DFT results

Compound & Space group & Method & Result \\
\hline
Zr$_5$Pb$_3$Si & P6$_3$/mcm & r2SCAN meta-GGA & DOS at the Fermi level (SOC included) 0.59 per eV per atom \\
CrRh3Ir6 & P21/m & r2SCAN meta-GGA & DOS at the Fermi level (SOC included) 0.92 per eV per atom; SOC-corrected cohesive energy 5.85 eV atom⁻¹ \\
MgNi4Sn6 & I-42m & r2SCAN meta-GGA & DOS at the Fermi level (SOC included) 0.41 per eV per atom \\
Sc$_2$Mg$_2$Au$_3$Zn & P$\bar{4}$m2 & r2SCAN meta-GGA & DOS at the Fermi level (SOC included) 0.49 per eV per atom \\
WFe$_5$ & F$\bar{4}$3m & r2SCAN meta-GGA & DOS at the Fermi level (SOC included) 0.97 per eV per atom; SOC-corrected cohesive energy 4.93 eV atom⁻¹ \\
CdAm$_6$Si$_2$S$_{14}$ & P3 & r2SCAN meta-GGA & DOS at the Fermi level (SOC included) 0.75 per eV per atom \\
CaLa$_2$Te$_3$ & P$\bar{3}$m1 & r2SCAN+rVV10 & DOS at the Fermi level (SOC included) 0.46 per eV per atom \\
GdCuSn & P63mc & r2SCAN meta-GGA & DOS at the Fermi level (SOC included) 0.11 per eV per atom \\
HfPdIn & P-62m & r2SCAN meta-GGA & DOS at the Fermi level (SOC included) 0.37 per eV per atom \\
Y$_6$Ge$_2$SiTe$_3$ & C2/m & r2SCAN+rVV10 & DOS at the Fermi level (SOC included) 0.11 per eV per atom \\
LaAc$_2$ThBi$_4$ & P2/m & r2SCAN+rVV10 & DOS at the Fermi level (SOC included) 0.33 per eV per atom \\
AuSb$_2$Te & R$\bar{3}$m & r2SCAN+rVV10 & DOS at the Fermi level (SOC included) 0.51 per eV per atom \\